compound  space group  system  method  remark  result
ordered W0.5Mo0.5O2  P-6m2  biaxially strained by +2% in the (0001) plane  LDA  -  computed gap between filled and empty levels 0.016 eV
HfSnSSe3  Pm  -  rVV10  -  density of states within about 0.2 eV of the Fermi level 0.198 states/eV per atom; shear modulus (Hill average) 15.31 GPa; Young's modulus (Hill average) 38.90 GPa; Poisson's ratio (Hill average) 0.271
Cd5HgS4Se2  P3m1  neutral missing cadmium atom (site 4 of 5), relative to the pure elements, supercell of 36 atoms  PET-OMat-S (machine-learned potential)  -  defect formation energy 3.62 eV
CoAu3Al6  P3m1  -  PBEsol  -  volume 16.2 Å³/atom
KVSe2 (11-20) surface  P63/mmc  d_slab = 3.5 Å  PBEsol+SOC  doubtful: the cells may differ in a second way, such as a distortion that only some of them made, so their differences needn't come from the stated change  computed band gap 0.00 eV
SnSb4Se7  P21/m  -  r2SCAN+rVV10  -  lattice constant a 11.60 Å; lattice constant b 4.021 Å; lattice constant c 14.80 Å
Ga3Al2Sb5  C2  (100) surface, 19.4 Å film  PBEsol  -  mean distance to the nearest neighbour 2.661 Å; distance between the film's outermost nuclei 18.25 Å; shortest distance between two atoms 2.623 Å
Rh2Sn3Pb  Fmm2  -  HSE06  -  density of states within about 0.4 eV of the Fermi level 0.349 states/eV per atom; energy of mixing from RhSn2 and RhPb2 in the I4/mcm structure 16.53 meV/atom
CuInTe2  R3m  neutral missing indium atom, 28-atom supercell  rev-vdW-DF2  -  density of states within about 0.4 eV of the Fermi level 0.365 states/eV per atom
SrCaZrPbO6  R3  -  HSE06  -  energy of formation -2.55 eV/atom
α-RbN3  I4/mcm  sodium substitutional on rubidium, site fraction 1/8  HSE06  -  computed widest gap near the Fermi level 5.444 eV; computed gap between filled and empty levels 5.444 eV
ordered ZnS0.5Se0.5  Pmm2  phosphorus substitutional on sulfur (site 1 of 3), site fraction 1/6  PBEsol  -  substitution energy 2.26 eV
NiAs-type TiS  -  tin substitutional on titanium, site fraction 1/18  LDA  doubtful: it includes the strain energy of another functional's geometry  substitution energy 5.52 eV
Yb2CoNi3Si4  C222  -  HSEsol  -  net moment 0.24 μB/atom
Cu2CdSnS2Se2  C2  lead substitutional on tin, site fraction 1/4  PBE0+SOC  doubtful  computed widest gap near the Fermi level 1.351 eV
Sc2NiAg (110) surface  P4/mmm  d_slab = 9.0 Å  BEEF-vdW  -  density of states within about 0.2 eV of the Fermi level 0.932 states/eV per atom
Zr2V3W  R-3m  -  HSE06  -  bulk modulus 175 GPa
Mg2AgAuO4  Cmmm  -  SevenNet-0 (machine-learned potential)  -  transverse speed of sound in a polycrystal 2.224 km/s; elastic Debye temperature 320.9 K
In2AsBi  I-42d  -  r2SCAN  -  lattice constant a 6.514 Å; lattice constant c 12.54 Å
L-Mg2NF  -  phosphorus substitutional on nitrogen, site fraction 1/10  mBJ  -  computed widest gap near the Fermi level 4.016 eV; computed gap between filled and empty levels 4.016 eV
Ba2PrSbO6  R-3  neutral missing praseodymium atom, 40-atom supercell  r2SCAN  -  net spin moment of the cell 3 μB; largest spin moment on one atom 1.144 μB
HfVGa (100) surface  P4/nmm  d_slab = 5.5 Å  HSE06  -  computed band gap 0.00 eV
LaAg8Zn4  I4/mmm  -  MACE-MPA-0 (machine-learned potential)  -  elastic constant C44 8.25 GPa; Poisson's ratio (Hill average) 0.387
B8 AlP  -  nickel substitutional on aluminum, site fraction 1/18  r2SCAN  -  substitution energy 0.96 eV
ZrS  P4/nmm  Hf substituting for Zr, 1 in 16  r2SCAN  -  substitution energy 0.51 eV
V11Mo  Immm  neutral missing vanadium atom (site 1 of 5), supercell of 24 atoms, under molybdenum-rich conditions  r2SCAN  -  defect formation energy 2.90 eV
BaSr2Lu2O5Te  I4mm  -  PBEsol  -  mean electron mass 0.43 m_e
Ta4NbC4  I4/m  -  HISS+SOC  -  density of states within about 0.2 eV of the Fermi level 0.277 states/eV per atom
Ti3TaC  C2/m  neutral missing titanium atom (13-fold site), 30-atom supercell  r2SCAN  -  density of states within about 0.4 eV of the Fermi level 0.873 states/eV per atom
Cs2GeBr4ClI  I4mm  -  PET-OMat-S (machine-learned potential)  -  volume 39.1 Å³/atom
Pb2SnS3 (010) surface  Pmmn  d_slab = 6.2 Å  HISS  -  electron affinity 3.40 eV
TlInSb4  P6/mmm  neutral antimony antisite on the thallium site, relative to the pure elements, supercell of 36 atoms  PET-OMat-S (machine-learned potential)  -  defect formation energy 0.81 eV